amorphous InGaZnO4 of low density (5.24 g/cm³), In atom (with a share of the trapped electrons; neighbours O at 2.14, 2.18, 2.22 and 2.47 Å; nearest metal In at 2.93 Å; 1.75 Å from the defect) at an O vacancy (charge 0; the missing O was bonded to 2 In and 1 Zn; nearest metals In at 1.6 Å, In at 1.7 Å, Zn at 2.2 Å, Ga at 3.2 Å and Zn at 3.3 Å) / r2SCAN meta-GGA (remark: such values missed their lab check, which had only other elements; a learned potential made the glass) / ¹¹⁵In C_Q -184 MHz / EFG asymmetry parameter η 0.83